formula, symmetry, system, functional, remark, result
a-InGaZnO (In:Ga:Zn = 5:1:6), -, "In atom (bonded to 5 O and 1 H; to 5 O without the defect; 1.87 Å from the defect) at interstitial H (charge -1; as H on metal; nearest metals Zn at 1.7 Å, In at 1.9 Å, Zn at 2.2 Å, Zn at 3.3 Å and Zn at 3.3 Å)", HSE06 on r2SCAN geometries, "such values missed their lab check, which had only other elements; a learned potential made the glass; usually not the lowest form at this charge", C_Q(¹¹⁵In) 278 MHz
m-HfO₂, -, "Ba incorporated on the Hf sublattice (Ba_Hf), atoms exchanged with reservoirs of the pure elements", HSE, a hybrid suits this metal reservoir poorly; not checked against measurements, charge-state +2 formation energy (EF at the VB maximum) 7.64 eV
"aqueous cleavage of the Ge-Si bond of Ge(OH)2-Si on an edge of a ten-atom cage cut from silicon and capped with H, as on a (100) face, with Si elsewhere (a cluster model of SiGe) by HF", -, "3 additional explicit water molecules, 1 M etchant, associative mechanism", LC-ωPBE-D3(BJ)/SMD//B3LYP-D4, "this method missed its lab check; no saddle was found, so a constrained structure stands in for it", "G_rel(TS2) at 25 °C (Ge–Si bond rupture, isolated reactants = 0) 149.4 kJ mol⁻¹"
quartz-type GeO₂, -, "Laᵢ diffusion, path: the lowest for long-range travel along one line, charge +3", GGA-PBEsol, not checked against measurements, activation energy for migration 0.39 eV
aqueous [Zr(C2H4NO2)(OH)2(H2O)3]⁺, -, "pentagonal bipyramidal, singlet, ligand bound by 1 amine N and 1 carboxyl O; ligand, in any protonation state: glycinate", B3LYP-D4/C-PCM with no outer waters, -, r(O–H) for the most positive H 0.971 Å; zero-point energy 442.7 kJ mol⁻¹; number of atoms directly bonded to the zirconium atom 7
CoAl, Pm3̄m, "tensile axis ∥ [110], all other σij = 0", RPBE, not checked against measurements; in r2SCAN an instability sets in before the peak, engineering strain corresponding to the ideal tensile strength 25 %
a shorted capacitor of wurtzite Al0.67Sc0.33N (0001) between Ti-ended TiN(111) electrodes, -, "8 cation planes thick, ordered alloy with zigzag chains of the rarer cation, rock-salt TiN strained to fit the film, abrupt single-domain model, with 1/3 N removed and 1/3 O added for each outermost cation at its top interface, polarized toward the top interface", LDA on r2SCAN+rVV10 geometries, not checked against measurements; the electrode is strained by up to 5.6%, internal electric field along the film normal (positive along the polarization) 0.9 MV/cm
thermal atomic layer deposition of Pt on Pt(111) using Pt(CH₃)₂(cod) followed by O₂ and then CH₃OH, -, "doses: 10 Pa for 2 s then 100 Pa for 10 s then 100 Pa for 10 s, with 5 s purges, cod: 1,5-cyclooctadiene", a mean-field microkinetic model on rev-vdW-DF2 (worse than guessing on published processes), "this model missed its lab check; depends on steps whose barriers are unknown; the precursor already loosens a ligand as it lands; the model has no sink for the precursor's carbon, so any that stays limits growth; rests on which adsorbates are assumed to crowd each other; the precursor may go on decomposing, so the real window may end far lower; the film may be impure", "ALD window lower temperature limit, 50–400 °C scan 250 °C"
bare TiN(100), -, "Br atom (bonded to Ti of the surface) of adsorbed atomic Br, coverage 0.86 per nm²", r2SCAN on r2SCAN+rVV10 geometries, -, "Bader effective charge of bromine in the ground state -0.70 e; Bader atomic charge q(Br) in the core-hole final state, hole charge counted -0.01 e; change in adsorbate Bader electron population from the ground state to the core-hole state (overestimates electron transfer) 0.32"
reaction Ir(MeCp)(cod)* → Ir(MeCp)* + cod* on Ir(111) precovered with 5.6 CO per nm², -, "1.61 nm² cell, cod: 1,5-cyclooctadiene", harmonic transition-state theory on r2SCAN+rVV10//rev-vdW-DF2, "the same calculation in rev-vdW-DF2 missed its lab check on clean surfaces' barriers; a lower path, on which other bonds change too, may exist; DFT didn't follow the whole path; may be too fast, as any rise to the separated fragments isn't counted", "log10 of the forward rate constant in s⁻¹ at 200 °C -5.8; log10 of the forward rate constant in s⁻¹ at 300 °C -2.3; log10 of the forward rate constant in s⁻¹ at 400 °C 0.2; log10 of the reactive sticking coefficient at 300 °C, neglecting site blocking by the layer -8.9"
reaction Al(C2H5)2(EtCp)* → Al(C2H5)2* + (EtCp)* on Al-terminated NiAl(100), -, -, r2SCAN+rVV10//rev-vdW-DF2, "this method puts whole depositions too far uphill; an adsorbate's ring lies on the surface, and has nearly left its metal", "energy change of the surface reaction, each species adsorbed on its own -0.81 eV"
"hydroxylated α-cristobalite SiO₂(101) (single silanols, 4.9 OH/nm²)", -, "band of the Si-O stretch of OH bonded to Si (mixed with the motion of the slab's own bonds; the higher in wavenumber of 2 such; 2 modes per cell) at the reacting site after the step O-SiMe3* + ZrCl4 → O-ZrCl3* + SiMe3Cl (earlier: SiMe3(NMe2) binds at O-H and loses NMe2 as HNMe2), lateral cell size 1.6 nm²", r2SCAN+rVV10, such values missed their lab check in r2SCAN+rVV10; the product may have lower forms, ω_harm (lowest mode of the band) 970 cm^-1; max. harmonic freq. in the band 986 cm^-1
interstitial H in amorphous In-W oxide (In:W = 5:1), -, 165-atom sample no. 1, HISS, "a learned potential made the glass; the activation energy is too high, to judge by measurements on In-Ga-Zn oxides", "percolation barrier for migration, referenced to the deepest site, charge +1 1.39 eV"
gas-phase DEA reaction TaCl₅(AsH₃) + e⁻ → TaCl₄(AsH₃) + Cl⁻, -, -, CCSD(T)//ωB97X-D3(BJ), not checked against measurements, thermochemical threshold at 0 K 0.13 eV
dissociation SiH₃Cl* → SiH₃* + Cl* on the mixed Ni/Si-terminated NiSi(111) surface precovered with 1.9 dmap per nm², -, "1.54 nm² cell, dmap: 1-dimethylamino-2-propoxide", rev-vdW-DF2, not checked against measurements; the layer has a lower arrangement that the search missed, "energy change of the surface reaction, each species adsorbed on its own -1.03 eV"
HfZrO₄, Pc, "N–La defect pair (N_O–La_Hf), polar orthorhombic phase, Hf and Zr in alternate (001) planes, charge +1, spin 1/2, on the O site with 2 Hf and 2 Zr at a mean 2.19 Å, about C1 symmetry, nucleus: O with 2 Hf at 2.03 to 2.21 Å and 1 Zr at 2.13 Å, 2.64 Å from the atom with the most spin", HSE, this charge is never the stable one, isotropic part of the ¹⁷O hyperfine tensor -6.03 MHz; anisotropic part b of the ¹⁷O hyperfine interaction (A∥ = a_iso + 2b) -4.54 MHz; nuclear quadrupole coupling constant of ¹⁷O 1.84 MHz; EFG asymmetry parameter η 0.33; spin density integrated over the atom's Voronoi cell 0.026 electrons; s-projected spin magnetization within the atom's PAW sphere 0.001 electrons